Crystal  Functional  Remark  Reaction energy (each species adsorbed separately) [eV]
cyclo[CCCHCH(O)CHCH]* + * → cyclo[CCCHCCH(O)CH]* + H* over Ir(100)  rev-vdW-DF2  not checked against measurements  0.94